DFT results

silicon, substitutional Zn paired with substitutional Zn (ZnSi–ZnSi), charge +1, spin 1/2, about C2h symmetry, nucleus: Si with 3 Si at 2.34 to 2.36 Å and 1 Zn at 2.37 Å, with the most spin, mean of 2 alike / r2SCAN on HSE06 geometries (remark: probably depends on the cell's size; sensitive to the k-mesh; the isotropic part lacks core polarization) / isotropic ²⁹Si hyperfine parameter A_iso -31.8 MHz / b(²⁹Si) (A∥ = a + 2b) -12.6 MHz
4H-silicon carbide, substitutional Mg impurity at the Si site (MgSi), 4H polytype, charge +1, spin 3/2, on the quasi-cubic site of Si, about C3v symmetry, nucleus: Si with 4 C at 1.86 to 1.90 Å, 1.86 Å from the atom with the most spin, mean of 6 alike / r2SCAN on HSE06 geometries (remark: the isotropic part lacks core polarization) / isotropic ²⁹Si hyperfine parameter A_iso 7.69 MHz / b(²⁹Si) (A∥ = a + 2b) -0.32 MHz
low quartz (silica), substitutional C impurity at the O site (CO), charge +1, spin 1/2, about C1 symmetry, nucleus: Si with 3 O at 1.58 to 1.86 Å and 1 C at 1.84 Å, part of the defect, 1.84 Å from the atom with the most spin / r2SCAN on HSE06 geometries (remark: this charge is never the stable one; the isotropic part lacks core polarization) / isotropic ²⁹Si hyperfine parameter A_iso 59.3 MHz / b(²⁹Si) (A∥ = a + 2b) -3.10 MHz
Si2N2O (Cmc21), Al on Si's site next to interstitial H, charge -1, spin 1/2, about C1 symmetry, nucleus: Si with 1 O at 1.64 Å and 3 N at 1.68 to 1.74 Å, 3.1 Å from the atom with the most spin / DD-PBE0 on HSE06 geometries (remark: this charge is never the stable one; the isotropic part lacks core polarization) / isotropic ²⁹Si hyperfine parameter A_iso 1.38 MHz / b(²⁹Si) (A∥ = a + 2b) -0.54 MHz
beta-Si3N4 (P63/m), C on Si's site next to C on Si's site, charge -1, spin 1/2, about C1 symmetry, nucleus: Si with 4 N at 1.72 to 1.74 Å, 2.58 Å from the atom with the most spin / HSE06 (remark: this charge is never the stable one; the isotropic part lacks core polarization) / isotropic ²⁹Si hyperfine parameter A_iso -81.0 MHz / b(²⁹Si) (A∥ = a + 2b) -4.39 MHz
zinc blende SiGe (F-43m), substitutional Cu impurity at the Si site (CuSi), an ordered alloy, charge 0, spin 1/2, about Cs symmetry, nucleus: Si with 4 Ge at 2.40 to 2.41 Å, 2.4 Å from the atom with the most spin / PBEsol on HSE06 geometries (remark: not the lowest state that a search found; not HSE06's ground state; probably depends on the cell's size; a mean over unlike nuclei or directions; sensitive to the k-mesh; the isotropic part lacks core polarization) / isotropic ²⁹Si hyperfine parameter A_iso -8.63 MHz / b(²⁹Si) (A∥ = a + 2b) -3.18 MHz
HfZrO4 (Pc), Si on Hf's site, polar orthorhombic phase, Hf and Zr in alternate (001) planes, charge -1, spin 1/2, about C1 symmetry, nucleus: Si with 3 O at 1.67 to 1.70 Å, part of the defect and with the most spin / PBEsol on HSE06 geometries (remark: the isotropic part lacks core polarization) / isotropic ²⁹Si hyperfine parameter A_iso -1558 MHz / b(²⁹Si) (A∥ = a + 2b) -52.0 MHz